{"formula": "Sn4PoSe3", "sg": "Pm, #6", "xc": "r²SCAN+rVV10", "number of electrons in occupied 5s states per Sn atom": 1.8, "centre of gravity of the occupied Sn 5s states with respect to the top of the valence band [eV]": -6.35, "number of electrons in occupied 5p states per Sn atom": 1.9, "number of electrons in occupied 6p states per Po atom": 4.2, "centre of gravity of the occupied Po 6p states with respect to the top of the valence band [eV]": -2.71, "number of electrons in occupied 4p states per Se atom": 4.5}
{"formula": "Nb6IrPt", "sg": "Pm-3", "xc": "DFT-r2SCAN", "G [GPa]": 97.3, "Young's modulus [GPa]": 255, "negative ratio of transverse to axial strain": 0.31, "volumetric mass density [g/cm3]": 11.4, "bulk modulus under hydrostatic loading [GPa]": 225, "universal elastic anisotropy (AU)": 0.44}